formula & system & functional & remark & result \\
\hline
Si(100)-(2×1), with one Cl on each dimer atom & etch step (*Si)2GeCl2 → the surface without it + GeCl2(g) (GeCl2 leaving; once the site has reacted with 1 Cl2; Ge in place of the reacting Si atom), 1.18 nm² cell & rev-vdW-DF2//r2SCAN+rVV10 & r2SCAN+rVV10 missed its lab check on barriers; includes the strain of a crowded layer & reaction barrier 0.94 eV; energy barrier of the back reaction from the adsorbed products 0.87 eV \\
F/α-cristobalite SiO2(101) at a coverage of 4.9 nm⁻² & etch step (*O)2SiF2 + HCl(g) → (*O)SiClF2 + *OH (HCl breaking the Si-O back bond; once the site has reacted with 1 HF), 1.63 nm² cell & r2SCAN+rVV10 & this method missed its lab check on barriers & barrier height ΔE‡ above the adsorbed pre-reaction complex 1.40 eV; transition-state energy relative to the separated reactants 1.19 eV; activation energy of the reverse reaction 0.87 eV; overall barrier height (largest energy of any state relative to any preceding state) 1.40 eV \\
Cl-terminated Si(001)-(2×1) & reaction GeH2(g) + Cl* → GeH2Cl* (insertion in a surface bond) at a surface Ge atom next to Si, 2.36 nm² cell & ωB97M-V//r2SCAN+rVV10 with a CCSD(T) cluster correction & not checked against measurements; a barrierless path may exist & ΔE‡ (from the adsorbed state) 0.17 eV; transition-state energy relative to the separated reactants -0.28 eV; reverse reaction barrier 1.88 eV; energetic span δE, max(E_j − E_i) with state j after state i 0.17 eV \\
β-Si3N4(0001) slab with 6.0 NH2 and 6.0 NH surface sites per nm² & reaction N-H* + SiH2(NEt2)2 → N-SiH(NEt2)2* + H2 (first ligand exchange), 1.50 nm² cell & rev-vdW-DF2//r2SCAN+rVV10 & r2SCAN+rVV10 missed its lab check on barriers & intrinsic activation energy (adsorbed state to transition state) 1.40 eV; transition-state energy relative to the separated reactants 0.78 eV; back-reaction barrier from the surface-bound products 1.71 eV; overall E_a (max. rise from any state to a later state, incl. desorption) 1.40 eV \\
clean (-111) facet of m-HfO2 & etch step *Hf + *OH + HBr(g) → *Hf-Br + H2O(g) (HBr turning OH into H2O; once the site has reacted with 1 HBr), 1.31 nm² cell & HSE06-D3(BJ)//r2SCAN+rVV10 & not checked against measurements & barrier height measured from the adsorbed state 0.13 eV; transition-state energy relative to the separated reactants -0.41 eV; energy barrier of the back reaction from the adsorbed products 0.58 eV \\